{"formula": "N₂NbTa", "sg": "P-6", "xc": "PBEsol", "elastic modulus C33 [GPa]": 685.2, "elastic modulus C44 [GPa]": 194.8, "Poisson's ratio (Voigt–Reuss–Hill average)": 0.256, "speed of sound (longitudinal, polycrystalline) [km s⁻¹]": 7.140, "transverse sound velocity v_t of the polycrystalline aggregate [km s⁻¹]": 4.089, "Θ_D (elastic) [K]": 604.1}
{"formula": "TaCuAl", "sg": "P-62m", "xc": "PBEsol", "elastic modulus C33 [GPa]": 243.2, "elastic modulus C44 [GPa]": 120.7, "Poisson's ratio (Voigt–Reuss–Hill average)": 0.293, "speed of sound (longitudinal, polycrystalline) [km s⁻¹]": 5.253, "transverse sound velocity v_t of the polycrystalline aggregate [km s⁻¹]": 2.842, "Θ_D (elastic) [K]": 386.4}
{"formula": "GeLiP", "sg": "R3m", "xc": "LDA", "elastic modulus C33 [GPa]": 55.41, "elastic modulus C44 [GPa]": 17.84, "Poisson's ratio (Voigt–Reuss–Hill average)": 0.236, "speed of sound (longitudinal, polycrystalline) [km s⁻¹]": 5.012, "transverse sound velocity v_t of the polycrystalline aggregate [km s⁻¹]": 2.945, "Θ_D (elastic) [K]": 369.8}
{"formula": "lithium selenogallate (LiGaSe₂)", "sg": "I-42d", "xc": "PBEsol", "elastic modulus C33 [GPa]": 53.08, "elastic modulus C44 [GPa]": 26.35, "highest Gamma-point phonon wavenumber of the calculated cell [cm^-1]": 341.4, "Poisson's ratio (Voigt–Reuss–Hill average)": 0.307, "speed of sound (longitudinal, polycrystalline) [km s⁻¹]": 3.808, "transverse sound velocity v_t of the polycrystalline aggregate [km s⁻¹]": 2.008}